When TS1 (aqueous Ge–Si cleavage by OH⁻, GeH2(SiH3)-SiH3 cluster model of SiGe) (2 further explicit waters, etchant at 1 mol/L, direct path with no adduct; at this point: Ge-O forms and Ge-Si breaks) is calculated with ωB97M-V/SMD//B3LYP-D4, the Wiberg bond order (WBO) of the germanium–silicon bond to the leaving group is 0.49, the IAO atomic charge at the Ge centre is 0.46 e, the IAO charge on the leaving Si is -0.08 e and the Wiberg index for the partially formed Ge-O bond is 0.48.